DFT results

Task: estimate the r2SCAN+SOC result for Pt₂Pd₃Rh in P4/mmm.
Answer: magnetic anisotropy constant 3.26 MJ/m³, magnetic anisotropy energy 1.8 meV per magnetic atom, magnetic anisotropy field 21 T, magnetic hardness parameter 5.27, bound on the energy product 29 kJ/m³ and spin magnetisation 0.38 T

Q: What does r2SCAN+SOC give for CaCrC₂O₆ in P1̄?
A: The magnetic anisotropy constant is 0.55 MJ/m³ and the magnetic anisotropy energy is 0.39 meV per magnetic atom.

Q: What does r2SCAN+SOC give for FeHfAs in Pnma?
A: The magnetic anisotropy constant is 2.47 MJ/m³ and the magnetic anisotropy energy is 0.72 meV per magnetic atom.

Task: estimate the r2SCAN+SOC result for Ir₄Rh₃Co in C2/m.
Answer: magnetic anisotropy constant 1.94 MJ/m³ and magnetic anisotropy energy 1.3 meV per magnetic atom

Q: What does r2SCAN+SOC give for Ag₂Pt₅Ni in I4/mmm?
A: The magnetic anisotropy constant is -2.12 MJ/m³, the magnetic anisotropy energy is -1.6 meV per magnetic atom and the spin magnetisation is 0.17 T.

Q: What does r2SCAN+SOC give for Fe₂ScB₂ in I4/mmm?
A: The magnetic anisotropy constant is 1.27 MJ/m³, the magnetic anisotropy energy is 0.21 meV per magnetic atom, the magnetic anisotropy field is 4.2 T, the magnetic hardness parameter is 1.65, the bound on the energy product is 118 kJ/m³ and the spin magnetisation is 0.77 T.

Task: estimate the r2SCAN+SOC result for Mn2CoAu in P4/mmm.
Answer: magnetic anisotropy constant -10.2 MJ/m³ and magnetic anisotropy energy -1.2 meV per magnetic atom

Q: What does r2SCAN+SOC give for MnSrO₂Cl in Cmcm?
A: The magnetic anisotropy constant is 0.99 MJ/m³ and the magnetic anisotropy energy is 0.57 meV per magnetic atom.